DFT results

Crystal; System; Functional; Average distance between the defect P atom and 4 neighboring O atoms [Å]
zircon-type hafnium(IV) silicate; P_Si–Y_Hf center, charge 0, C2v symmetry; HSE06 at r2SCAN's lattice; 1.535